Computed values

[HSE03] Cu₂GdGe₂ (#139), (100) surface plane, 8.1 Å film: magnetic moment = 1.49 μB/atom
[GFN1-xTB (tight binding)] SnSi₇Ge₈ (#156), neutral Sn-on-Si antisite (site 1 of 3), 32-atom cell: calculated gap between filled and empty levels = 0.000 eV
[HSE06+D3(BJ)] GaIn₃Se₄ (#160), neutral missing Se atom (site 3 of 4), 32-atom cell: calculated widest gap near the Fermi level = 0.811 eV, calculated gap between filled and empty levels = 0.811 eV
[optB86b-vdW] AgAu₂Sr₅ (#69): density of states within about 0.4 eV of the Fermi level = 0.647 states/eV per atom
[DFT-PBEsol] ZrNb2Mo2 (Cmcm): volume = 17.2 Å³/atom
[DFT-PBEsol] Ca2LaCu4Si4 (C2/m), Ag substituting for Cu (3-fold site), 1 in 12: density of states within about 0.4 eV of the Fermi level = 0.457 states/eV per atom
[DFT-PBEsol] Co4NiCu2 (R-3m), (11-20) surface, 6.2 Å film: magnetic moment = 1.04 μB/atom
[PET-OMat-S (machine-learned potential)] Sn₃Cu₂ (#194), (0001) surface plane, 18.8 Å film: surface energy = 0.60 J/m2
[r²SCAN+D4] Rb₂TeO₂F₄ (#87), (101) surface plane, 5.1 Å film: surface energy = 0.16 J/m2
[DFT-PBEsol] Al₅Cu₂CoRu (#44), (010) surface plane, 18.5 Å film: work function = 4.28 eV
[DFT-HSE06] Y6Ag4AlGa (C2/m): density of states within about 0.4 eV of the Fermi level = 0.592 states/eV per atom, energy of mixing from Y3Ag2Al and Y3Ag2Ga in the P-3m1 structure = -0.078 meV/atom
[DFT-HSE06] wurtzite-stannite Cu₂MgSiSe₄, Re-for-Si substitution, 1 in 4 (remark: doubtful: it includes the strain energy of another functional's geometry): substitution energy = 3.03 eV
[DFT-r2SCAN] ZrSe₃, Sb-for-Se substitution (3-fold site) in a sheet, 4.17% Sb (remark: doubtful: the cells may differ in a second way, such as a distortion that only some of them made, so their differences needn't come from the stated change): work function = 4.67 eV
[DFT-PBEsol] Co₂Ti₃ (#123), (110) surface plane, 6.2 Å film (remark: doubtful: two programs disagree under PBEsol): density of states within about 0.2 eV of the Fermi level = 0.931 states/eV per atom, largest spin moment on one atom = 0.000 μB
[DFT-PBEsol] Ti6Ni2N (C2/m), (100) surface, 15.1 Å film: surface energy = 2.59 J/m2
[DFT-PBEsol] IrPd5 (P-6m2), Ag substituting for Pd (site 2 of 3), 1 in 45: density of states within about 0.4 eV of the Fermi level = 1.694 states/eV per atom
[DFT-r2SCAN] Ca5Mg (P-62m), neutral Mg interstitial, 36-atom cell: density of states within about 0.4 eV of the Fermi level = 1.032 states/eV per atom
[DFT-r2SCAN] Tl₃AsSe₃ (#160), (11-20) surface plane, 9.8 Å film: mean distance to the nearest neighbour = 2.683 Å, distance between the film's outermost nuclei = 8.943 Å, shortest distance between two atoms = 2.369 Å
[DFT-PBEsol] RhLaGe (#109): bulk modulus = 106 GPa
[DFT-r2SCAN] La2AgGa10 (C2/m), In substituting for Ga (site 1 of 4), 1 in 40: lattice constant a = 6.405 Å, lattice constant b = 6.385 Å, lattice constant c = 13.22 Å, mean distance from the doped site to its 4 nearest neighbours = 2.725 Å, change in volume per atom = 0.822 %
[HISS+SOC] BiSr₄Te₂Br (#139), (100) surface plane, 9.9 Å film: calculated band gap = 1.43 eV
[DFT-PBEsol] InCuCoSb (#31): volume = 16.3 Å³/atom
[DFT-r2SCAN] Al₄FeSc₂Ge₂ (#139), (100) surface plane, 6.0 Å film: density of states within about 0.2 eV of the Fermi level = 0.553 states/eV per atom
[DFT-HSE06] L12 SnPt₃ (#221), Au-for-Pt substitution, 3.7% Au: density of states within about 0.4 eV of the Fermi level = 0.184 states/eV per atom
[DFT-r2SCAN] Al₃V₅ (#119), (100) surface plane, 9.2 Å film: density of states within about 0.2 eV of the Fermi level = 0.832 states/eV per atom
[DFT-PBEsol] CSi₇ (#12), (100) surface plane, 7.5 Å film: density of states within about 0.2 eV of the Fermi level = 0.316 states/eV per atom
[DFT-HSE06] Ba₄As (#87): density of states within about 0.4 eV of the Fermi level = 0.758 states/eV per atom
[SevenNet-0 (machine-learned potential)] Al₂CuNiRu (#107): formation energy = -0.56 eV/atom
[v2-sregTM] Sc3NiGa3Si2 (P31m), neutral Ga-on-Si antisite, 27-atom cell: density of states within about 0.4 eV of the Fermi level = 0.422 states/eV per atom
[PBEsol+DMFT] SnFe₅ (#12), (110) surface plane, 14.2 Å film: largest lasting moment of a d shell in the paramagnet = 2.584 μB, largest instantaneous moment of a d shell = 2.760 μB
[DFT-HSE06] InYO₃ (#185), Pb-for-In substitution, 1 in 6: substitution energy = 2.80 eV
[MACE-MPA-0 (machine-learned potential)] NiTa (#129), (001) surface plane, 5.8 Å film: surface energy = 2.67 J/m2